DFT results

monoclinic CaLaGaHfO$_{6}$ (Pc), (112) face / r²SCAN / surface energy per unit area: 1.4 J m-2
monoclinic Cs$_{2}$HfI$_{4}$Br$_{2}$ (C2/m) / r²SCAN+rVV10 / magnetic moment per atom: 0.0 Bohr magnetons per atom
tetragonal Ti$_{3}$GeO$_{8}$ (P4$_{1}$22) / r²SCAN / E$_{f}$: -2.9 eV/atom
perovskite LaNiO$_{3}$ (R$\bar{3}$c), double counting: following, kelvin: 600 / r²SCAN+DMFT at 600 K / smaller of the magnetic-ion shares of the valence and conduction band edge states in DMFT, taken as 0 when no gap exists or a wide band sets it: 0.00 %
rhombohedral RbLaO$_{2}$ (R$\bar{3}$m) / r²SCAN / E$_{f}$: -2.8 eV/atom
hexagonal VNiSi (P$\bar{6}$2m), spin polarization neglected / r²SCAN / density ρ: 6.38 g cm⁻³ / cohesive energy: 5.20 eV/atom / DOS at the Fermi level: 1.235 per eV per atom
InAl2P3 (Cmc21), (010) surface / r²SCAN / surface energy per unit area: 0.8 J m-2
Nb5GaGe3 (P63/mcm), interstitial O / r²SCAN / binding energy of a single interstitial O atom: 0.90 eV / lattice volume expansion due to a single oxygen interstitial: 10.2 Å³ / change in total magnetic moment of the cell on adding one O atom: 0.00 Bohr magnetons